DFT results

Q: What does HSE06 give for the (010) surface plane of La6Co2N [C2/m, no. 12] (3.8 Å film)?
A: The workfunction is 2.2 eV.

Task: estimate the mBEEF result for Hf3Zn2In [P4/mmm] (remark: doubtful: it includes the strain energy of another functional's geometry).
Answer: heat of formation -0.2 eV/atom